formula; space group; case; functional; remark; result
am-InGaZnO4; -; O atom (neighbours Zn at 2.00 Å (which has 4 O), In at 2.15 Å (6 O), In at 2.16 Å (6 O), In at 2.20 Å (6 O)), defect-free, melt-quenched sample 2, broadened by 1 eV, energy scale aligned to the experimental peak of ZnO; r²SCAN with a full core hole; "such values missed their lab check; a learned potential made the glass"; "oxygen K-edge XAS onset (0.25 Mb cross-section threshold) 531.91 eV; centroid energy of the O K-edge absorption spectrum between 528 and 548 eV 538.45 eV; O K-edge XANES peak energy (peak 1 of 3) 533.9 eV; E_peak (O K-edge XAS, 2nd of 3 peaks) 537.7 eV; O K-edge XAS peak energy E_peak (3rd of 3) 539.9 eV"
bixbyite In2O3; -; Zn on the In site (Zn_In), charge 0, spin 1/2, on the In site with 6 O at a mean 2.19 Å, about C2 symmetry, nucleus: In with 6 O at 2.17 to 2.22 Å, 4.69 Å from the atom with the most spin, mean of 2 alike; DD-PBE0 on HSE06 geometries; "a lower, rearranged state exists; the isotropic part lacks core polarization"; "isotropic hyperfine coupling constant a_iso for ¹¹⁵In -10.4 MHz; axial component of the ¹¹⁵In hyperfine tensor, (A∥ − a_iso)/2 0.24 MHz"
Co; No. 194; substitutional Cu solute on the Co site at the core of a basal-slip ⟨a⟩ edge dislocation, 1/3⟨11-20⟩(0001) slip system, line direction ξ = ⟨1-100⟩, 1 defect per 8.7 Å of line length; RPBE; the same calculation in r2SCAN missed its lab check in other metals; binding energy to the dislocation (positive = attractive) 0.12 eV
intermediate in the aqueous cleavage of the Si-N bond of SiCl(OH)2-NHSiH3 (a cluster model of nitride with leftover Cl) by F⁻; -; "3 further explicit waters, etchant at 1 mol/L, associative path; at this point: adduct"; B3LYP-D4/C-PCM; -; "Si–N distance to the leaving group 1.729 Å; new Si–F bond length 1.708 Å; entering group–reaction centre–leaving group bond angle 92 deg"
isolated neutral He–V atom pair; -; lowest electronic state found, head-on collision, vs. center-of-mass energy; scalar-relativistic PBE0; not checked against measurements; "r_min(E = 1 eV) 1.521 Å; r_min(E = 3 eV) 1.299 Å; r_min(E = 10 eV) 1.051 Å; r_min(E = 30 eV) 0.805 Å; r_min(E = 100 eV) 0.545 Å; r_min(E = 300 eV) 0.3661 Å"
amorphous In-Ga-Zn-O (In:Ga:Zn = 1:3:6); -; "In atom (bonded to 5 O and 1 H; to 6 O without the defect; 1.92 Å from the defect) at an O vacancy holding one H (charge -1; as H on metal; the missing O was bonded to 1 In, 2 Ga and 1 Zn; nearest metals Ga at 1.7 Å, Ga at 1.7 Å, Zn at 1.9 Å, In at 2.6 Å and Ga at 3.2 Å)"; HSE06 on r²SCAN geometries; "such values missed their lab check, which had only other elements; a learned potential made the glass; metals trap two of the electrons, and in HSE06 such forms are almost never as stable as charge +1"; quadrupole coupling constant C_Q of ¹¹⁵In -251 MHz
TiF on the Si-terminated (111) surface of C54-phase TiSi2; -; -; r²SCAN+rVV10//rev-vdW-DF2; the same calculation in rev-vdW-DF2 missed its lab check; formation energy with Ti(s), HF(g) and H2(g) as reference states -2.52 eV
Nd-doped anatase TiO2 with 2 Nd substituting for Ti and 1 oxygen vacancy per 12 formula units; -; most stable configuration found, fully relaxed cell, P1 symmetry; DD-PBE0 on r²SCAN+rVV10 geometries; "not checked against measurements; the anatase cell is partly reconstructed; 4f levels left out"; calculated energy band gap 4.6 eV
AlN (wurtzite), Mg content 4.17% and V content 2.08% of cation sites; -; relaxed lattice parameters and positions (zero stress), one Al45Mg2VN48 SQS, no configurational averaging; r²SCAN; the same calculation in r2SCAN+rVV10 missed its lab check; thickness-mode electromechanical coupling coefficient kt² 6.8 %
the gas-phase reaction InCl2(OMe) → InHCl2 + HCHO; -; -; ωB97M-V//PBE0-D3(BJ); not checked against measurements; "enthalpy change of the reaction at 298 K 89.0 kJ mol⁻¹; reaction Gibbs energy, Δ_rG, at T = 298 K and p = 1 bar 47 kJ mol⁻¹; reaction Gibbs energy, Δ_rG, at T = 500 K and p = 1 bar 15 kJ mol⁻¹; reaction Gibbs energy, Δ_rG, at T = 700 K and p = 1 bar -17 kJ mol⁻¹"
hydroxylated monoclinic HfO2 (-111) facet with 2.3 terminal OH and 2.3 μ-OH groups per nm²; -; "surface Hf atom (bonded to 6 O and H, and to C of the adsorbate; 1.6 Å below the adsorbate-free surface's top heavy atom) beside intact adsorbed ZnEt2, adsorbate coverage of 0.76 per nm²"; HSE06 ΔSCF on r²SCAN+rVV10 geometries; "its lab check passed, but had no case like this; less sure for a transition metal in a compound"; hafnium 4f7/2 core-electron binding energy shift (ΔCEBE) from the same level in the substrate 0.10 eV
N2H4 on (111)-oriented iridium with a preadsorbed MeCp density of 1.9 × 10¹⁴ cm⁻²; -; slab cell with a surface area of 1.61 nm²; RPBE//rev-vdW-DF2; the same calculation in rev-vdW-DF2 missed its lab check on clean surfaces; energy of adsorption (negative = exothermic) -0.31 eV
an extra Ru atom in amorphous Nb2O5; -; mean over cells' lowest sites; r²SCAN; "not checked against measurements; a learned potential made the glass"; transition level (4+/3+) above E_v 1.43 eV
YAu2; No. 139; -; HSE06; not checked against measurements; "ballistic-limit conductance per cross-sectional area, current crossing the (001) plane 0.453 ×10¹⁵ S/m²; ballistic-limit conductance per cross-sectional area, current crossing the (100) plane 0.422 ×10¹⁵ S/m²; ballistic-limit conductance per cross-sectional area, current crossing the (110) plane 0.441 ×10¹⁵ S/m²; ballistic-limit conductance per cross-sectional area, current crossing the (101) plane 0.440 ×10¹⁵ S/m²; ballistic-limit conductance per cross-sectional area, current crossing the (111) plane 0.446 ×10¹⁵ S/m²; ballistic conductance per area, mean over all planes 0.451 ×10¹⁵ S/m²"
Y,Ti-codoped polar orthorhombic (Pca2_1) ZrO2 with Y on 6.25% and Ti on 3.12% of the cation sites and compensating vacancies on 1.56% of the O sites; -; relaxed lattice parameters and positions (zero stress), one Zr29Y2TiO63 SQS, no configurational averaging; PBEsol; "not checked against measurements; uncertain, as one strain is very soft"; "bulk modulus (Voigt–Reuss–Hill average) 202 GPa; VRH shear modulus 94 GPa"
TiSi; Pnma; O trapped at a vacancy of Ti, O next to 1 Si and 2 Ti, including the vacancy's formation, O taken from O2 gas, removed Ti referred to the pure element; RPBE on rescaled r²SCAN geometries; not checked against measurements; "solution energy without ZPE correction 1.30 eV; impurity solution energy after r2SCAN zero-point correction 1.32 eV"
Y4Co3Ga16; No. 123; r2SCAN-relaxed structure; LAK + Boltzmann transport with a constant mean free path; not checked against measurements; "three-axis average of the transverse orbital MR at a field-mean free path product of 100 T nm 2.2 %; three-axis average of the transverse orbital MR at a field-mean free path product of 1000 T nm 73 %; orbital contribution to the longitudinal magnetoresistance at Bλ = 100 T nm, averaged over x, y and z 1.6 %; orbital contribution to the longitudinal magnetoresistance at Bλ = 1000 T nm, averaged over x, y and z 34 %"
B/P co-doped amorphous silica (3 B and 2 P per 14 Si, Si28B6P4O75 supercell); -; reaction B-O + H2 → B-H + H-O of one molecule with one B-O bond, one representative 1.35 Å B–O bond in a 149° B–O–Si linkage, with 3 O ligands on the attacked B and 1 B and 1 Si on the leaving O; rev-vdW-DF2 on r²SCAN+rVV10 geometries; "not checked against measurements; the glass is a bond-switching model"; E(pre-reaction complex) − E(empty glass) − E(free molecule) -0.06 eV
the gas-phase reaction SnMe3(NEt2) → SnHMe3 + EtN=CHMe; -; -; ωB97M(2)//PBE0-D3(BJ); not checked against measurements; enthalpy change of the reaction at 298 K 73.4 kJ mol⁻¹
BiRe2O6; C2/c; r2SCAN structure, axes b < c < a; r²SCAN + Boltzmann transport with a constant relaxation time; "this method missed its lab check on Hall coefficients for a constant mean free path; so anisotropic that a polycrystal's value can lie far from the mean"; direction-averaged ordinary low-field Hall coefficient R_H at 295 K (negative for electrons) -5.69 ×10⁻¹⁰ m³/C
(302)[010] STGB in rutile SnO2; -; -; r²SCAN; "not checked against measurements; a lower structure may exist"; ideal work of separation referenced to relaxed pristine surfaces 2.41 J/m2
O at the Σ7 (321)/[-111] symmetric tilt GB in bcc W; -; 0.94 nm² per solute atom; r²SCAN; not checked against measurements; E_seg^FS (interstitial site in bulk W → most stable site on either fracture surface, negative = bound) -5.51 eV
clean 2×1 Ge(001) with all top-layer sites occupied by silicon; -; "reaction Ge2H6(g) → GeH3* + GeH3* (dissociative adsorption; the two halves go to facing atoms of two dimer rows) at whichever two nearby dimer atoms give the lowest path (bare Si and bare Si), in-plane supercell area 2.56 nm²"; r²SCAN+rVV10; a state with two lone dangling bonds may have a lower, spin-polarized form; ZPE(product) − ZPE(separated reactants) 0.04 eV
Cl on O's site in a stack of amorphous Al2O3 between Ru(0001) electrodes; -; site coordinated to 2 Al and 1 Ru, 2.0 Å from the electrode's surface plane at interface 1, 10.5×10¹³ cm⁻²; r²SCAN; "one site in one model; the defect moves or rebonds away from this site; not checked against measurements"; defect formation energy at the electrode Fermi level, referenced to Cl2 and O2 molecules 1.36 eV
theta-Al2O3; No. 12; H interstitial defect (H_i), charge 0, spin 1/2, about Cs symmetry, nucleus: Al with 6 O at 1.85 to 2.01 Å, 4.01 Å from the atom with the most spin, mean of 2 alike; DD-PBE0 on HSE06 geometries; "this charge is never the stable one; the isotropic part lacks core polarization"; "²⁷Al isotropic hyperfine coupling constant 15.5 MHz; ²⁷Al dipolar hyperfine coupling b (A_∥ = a_iso + 2b) 1.27 MHz"
wurtzite AlN:O with 12.5% anion-site substitution and 4.17% of cation sites vacant for charge compensation; -; no applied stress or strain, modeled with an Al46N42O6 cell; HSE06; the same calculation in r2SCAN+rVV10 missed its lab check; thickness-mode electromechanical coupling coefficient kt² 6.6 %
h-BN; P63/mmc; O on N's site, at the measured lattice, charge 0, spin 1/2, about Cs symmetry, nucleus: N with 3 B at 1.43 to 1.46 Å, 3.88 Å from the atom with the most spin, mean of 2 alike; DD-PBE0 on HSE06 geometries; -; "a_iso(¹⁴N) 0.40 MHz; axial part b of the ¹⁴N hyperfine interaction (A∥ = a_iso + 2b) 0.12 MHz; net unpaired spin inside the atomic Voronoi polyhedron 0.000 electrons"
amorphous InGaO_x (In/Ga = 1/2); -; 24 In atoms, quenched, defect-free, sample ID 1; r²SCAN; "not checked against measurements; a learned potential made the glass"; "σ of the initial-state In 1s CLS over atoms 0.27 eV; minimum initial-state In 1s binding energy shift relative to the mean -0.57 eV; maximum initial-state In 1s binding-energy shift relative to the mean over these atoms 0.52 eV"
amorphous InZnO_x (In/Zn = 1/2); -; "In atom (with a share of the trapped electrons; neighbours O at 2.09, 2.30 and 2.31 Å; nearest metal Zn at 2.66 Å; 1.48 Å from the defect) at an O vacancy (charge 0; the missing O was bonded to 2 In and 2 Zn; nearest metals In at 1.5 Å, Zn at 1.9 Å, In at 2.6 Å, Zn at 3.0 Å and Zn at 3.0 Å)"; LAK ΔSCF on r²SCAN geometries; "not checked against measurements; a learned potential made the glass"; In 3d chemical shift in binding energy, referenced to the average of all In sites in the defect-free film 0.15 eV
gas-phase dissociative electron attachment e⁻ + ZnCpEt → ZnCp⁻ + C2H5; -; -; ωB97M-V//ωB97X-D3(BJ); not checked against measurements; thermochemical threshold E_th(0 K) 1.01 eV
H interstitial in an amorphous In-Ga mixed oxide (In:Ga = 1:5 by moles of metal); -; 180-atom supercell, sample 4, E_F at the CBM, referenced to ½H2; HISS; "a learned potential made the glass; not checked against measurements; includes a lasting rearrangement of the glass"; formation energy at the energetically preferred site for a hydroxyl beside a pair of trapped electrons, net charge -1 -0.52 eV
amorphous Si3N4 with 4.3 NH2 and 4.3 NH per nm²; -; "Br atom (in Br3Hf; bonded to Hf; accepting an H bond from N; one of 2 alike) of reacted HfBr4 (split into Br3Hf (on N) and Br (on Si)), coverage 0.86 per nm²"; PBEsol ΔSCF on r²SCAN+rVV10 geometries; "not checked against measurements; one small patch, and a learned potential made the glass; the surface is metastable, as it has a lower form; other products may be lower"; ΔE_B(Br 3d5/2) relative to Hf-bonded Br in HfBr4 gas -2.80 eV